{"compound": "Na1 Sb1 Sn1 Te3", "space_group": "P3m1", "method": "r2SCAN+rVV10", "distance to the next valence band [eV]": 0.43}
{"compound": "Cl1 O3 Sr1 V1", "space_group": "Pnma", "method": "r2SCAN", "distance to the next valence band [eV]": 0.00}
{"compound": "(H3O)Ga(H5O2)F5·2H2O", "space_group": "Pc", "method": "r2SCAN+rVV10", "distance to the next valence band [eV]": 0.00}
{"compound": "Bi2 O2 S1", "space_group": "Pnnm", "method": "r2SCAN", "distance to the next valence band [eV]": 0.00}
{"compound": "Ge4 O9 Pb1", "space_group": "C2", "method": "r2SCAN", "distance to the next valence band [eV]": 0.12}
{"compound": "Ag3 Hf1 Rb1 S4", "space_group": "P4̄3m", "method": "r2SCAN+rVV10", "distance to the next valence band [eV]": 0.00}
{"compound": "In2 La1 Se4 Y1", "space_group": "P2/m", "method": "r2SCAN+rVV10", "distance to the next valence band [eV]": 0.73}
{"compound": "N2 Si1 Sr1", "space_group": "P2₁/c", "method": "r2SCAN", "distance to the next valence band [eV]": 0.13}
{"compound": "CsHfCl5", "space_group": "Immm", "method": "r2SCAN+rVV10", "distance to the next valence band [eV]": 0.09}
{"compound": "Ag1 Cl1 Cs4 I2", "space_group": "P2/m", "method": "r2SCAN+rVV10", "distance to the next valence band [eV]": 1.78}
{"compound": "C₄H₅IN₄O₂", "space_group": "P1̄", "method": "r2SCAN+rVV10", "distance to the next valence band [eV]": 0.02}
{"compound": "Ag2 Mg1 Si1 Te4", "space_group": "I4̄2m", "method": "r2SCAN+rVV10", "distance to the next valence band [eV]": 0.00}